{"compound": "YPS4", "space_group": "I41/acd", "method": "r²SCAN+rVV10", "energy gain upon hole self-trapping [eV]": 0.18, "self-trapped hole (STH) level above Ev [eV]": 0.92}
{"compound": "tetragonal ordered K0.5Na0.5S2", "space_group": "No. 122", "method": "r²SCAN+rVV10", "energy gain upon hole self-trapping [eV]": 0.40, "self-trapped hole (STH) level above Ev [eV]": 1.18}
{"compound": "Si4B4O7N4H2", "space_group": "Pm", "method": "r²SCAN+rVV10", "remark": "no self-trapped carrier was found", "energy gain upon hole self-trapping [eV]": 0.00}
{"compound": "LiGeTaWO8", "space_group": "P-421m", "method": "r²SCAN", "energy gain upon hole self-trapping [eV]": 0.33, "self-trapped hole (STH) level above Ev [eV]": 1.42}
{"compound": "eulytine (Bi4Si3O12)", "method": "r²SCAN+rVV10", "energy gain upon hole self-trapping [eV]": 0.27, "self-trapped hole (STH) level above Ev [eV]": 0.87}
{"compound": "Mg3Zn12GeF32", "space_group": "Cmmm", "method": "r²SCAN+rVV10", "energy gain upon hole self-trapping [eV]": 1.60, "self-trapped hole (STH) level above Ev [eV]": 3.15}
{"compound": "orthorhombic LiSi2N3", "space_group": "No. 36", "method": "r²SCAN", "energy gain upon hole self-trapping [eV]": 0.37, "self-trapped hole (STH) level above Ev [eV]": 1.26}
{"compound": "Na4MgAl2GeO8", "space_group": "Pc", "method": "r²SCAN", "energy gain upon hole self-trapping [eV]": 1.05, "self-trapped hole (STH) level above Ev [eV]": 2.31}
{"compound": "NaCaSbO4", "space_group": "P4122", "method": "r²SCAN", "energy gain upon hole self-trapping [eV]": 0.94, "self-trapped hole (STH) level above Ev [eV]": 2.26}
{"compound": "triclinic SnMgF4", "space_group": "No. 2", "method": "r²SCAN", "energy gain upon hole self-trapping [eV]": 0.91, "self-trapped hole (STH) level above Ev [eV]": 2.57}
{"compound": "monoclinic Ga2SrO4", "space_group": "No. 4", "method": "r²SCAN", "energy gain upon hole self-trapping [eV]": 1.01, "self-trapped hole (STH) level above Ev [eV]": 2.34}
{"compound": "monoclinic Na2Sr4O10", "space_group": "No. 14", "method": "r²SCAN", "energy gain upon hole self-trapping [eV]": 1.31, "self-trapped hole (STH) level above Ev [eV]": 2.83}
{"compound": "tetragonal CdLi2GeS4", "space_group": "No. 82", "method": "r²SCAN", "energy gain upon hole self-trapping [eV]": 0.22, "self-trapped hole (STH) level above Ev [eV]": 1.12}
{"compound": "rhombohedral Al2C3N6", "space_group": "No. 167", "method": "r²SCAN", "energy gain upon hole self-trapping [eV]": 0.24, "self-trapped hole (STH) level above Ev [eV]": 0.85}
{"compound": "orthorhombic CuKCO3", "space_group": "No. 64", "method": "r²SCAN", "remark": "no self-trapped carrier was found", "energy gain upon hole self-trapping [eV]": 0.00}
{"compound": "Sr5MgAl2(BO3)6", "space_group": "R-3", "method": "r²SCAN", "energy gain upon hole self-trapping [eV]": 1.24, "self-trapped hole (STH) level above Ev [eV]": 2.68}